With BEEF-vdW on rev-vdW-DF2 geometries, we obtain for an ordered monolayer of the alcohol C18H38O (R-OH → RO* + ½ H2, R = octadecyl) on pristine Rh(111) (5.36 molecules per nm², 1 per cell) (remark: not checked against measurements) a reaction energy per molecule relative to the uncoated surface and gas-phase molecules (negative = favorable) of -1.19 eV and a work function Φ of the uncoated substrate of 5.37 eV.